Simulation summary

## bare α-Al2O3(0001), surface Al atom (bonded to 2 O, and to 2 F of the adsorbate; 0.9 Å above the adsorbate-free surface's top heavy atom) beside the adsorbed product of the step MoF6 → MoF5* + F*, coverage 0.73 per nm²
r2SCAN ΔSCF on r2SCAN+rVV10 geometries results
remark: its lab check passed, but had no case like this; the product may have lower forms
ΔBE(Al 2p3/2) vs. the substrate peak: 0.16 eV
initial-state contribution to the Al 2p3/2 core-level shift relative to the substrate peak: -0.44 eV
relaxation contribution to the Al 2p3/2 chemical shift with respect to the substrate peak: 0.60 eV